DFT results

According to PBEsol, the barium tin sulfide Ba$_{2}$SnS$_{4}$ (space group Ama2, orthorhombic) has a hole conductivity effective mass (directional harmonic mean) of 0.760 mₑ, a Hill-averaged shear modulus G$_{H}$ of 15.04 GPa, an E$_{VRH}$ of 38.91 GPa, a highest Γ-point phonon frequency of the simulation cell of 338.7 1/cm, a polycrystalline Poisson's ratio ν (Hill average) of 0.293 and a speed of sound (longitudinal, polycrystalline) of 3.489 km/s.
At the rSCAN level, the Zr-Au-Ga compound ZrAuGa (space group F-43m, cubic) (remark: doubtful) shows a hole conductivity effective mass (directional harmonic mean) of 0.891 mₑ.
At the PBEsol level, the francium cesium platinum hydride Fr$_{3}$CsPt$_{2}$H$_{4}$ (space group Amm2, orthorhombic) (remark: doubtful) shows a hole conductivity effective mass (directional harmonic mean) of 0.983 mₑ.
At the r²SCAN level, Na$_{2}$Li$_{2}$Zn$_{2}$Se$_{3}$S (space group Cm, monoclinic) shows a hole conductivity effective mass (directional harmonic mean) of 0.652 mₑ, a Hill-averaged shear modulus G$_{H}$ of 22.69 GPa, an E$_{VRH}$ of 56.87 GPa, a highest Γ-point phonon frequency of the simulation cell of 433.8 1/cm, a ΔH$_{mix}$ relative to NaLiZnSe$_{2}$ (P3m1) and NaLiZnS$_{2}$ (P3m1) of 16.85 meV per atom and a polycrystalline Poisson's ratio ν (Hill average) of 0.253.
According to mBJ, InAl$_{3}$AsSb$_{3}$ (space group Amm2, orthorhombic) has a hole conductivity effective mass (directional harmonic mean) of 0.206 mₑ.
At the WC level, Ga$_{3}$Al$_{3}$P$_{5}$As (space group P3m1, trigonal) shows a hole conductivity effective mass (directional harmonic mean) of 0.334 mₑ.
At the PBEsol level, the lithium lutetium carbide LiLuC (space group F-43m, cubic) shows a hole conductivity effective mass (directional harmonic mean) of 0.742 mₑ, a Hill-averaged shear modulus G$_{H}$ of 54.52 GPa, an E$_{VRH}$ of 138.9 GPa, an elastic modulus C$_{11}$ of 238.2 GPa and an elastic modulus C$_{12}$ of 34.61 GPa.
According to mTASK, ScSbO4 (space group P21/c) has a hole conductivity effective mass (directional harmonic mean) of 1.852 mₑ.